{"formula": "monoclinic As2Se3", "sg": "C2/m", "case": "substitutional Re impurity at the As site (Re_As), Wyckoff letter i, multiplicity 4, bonded to 6 Se, mean bond length 2.68 Å", "xc": "HSE", "remark": "this charge state isn't settled", "d_min(Re–As), q = -1 [Å]": 2.46, "off-centre displacement of the Re atom at charge -1 [Å]": 0.53, "d_min(Re–As), q = -2 [Å]": 2.38, "off-centre displacement of the Re atom at charge -2 [Å]": 0.58}